ScSb2Se2S2Br [C2/m] | DD-r2SCANH | computed energy gap 2.00 eV
tetragonal ZnAuPd [I4mm] | r2SCAN (remark: doubtful) | unit-cell parameter a 2.945 Å | c-axis length 10.51 Å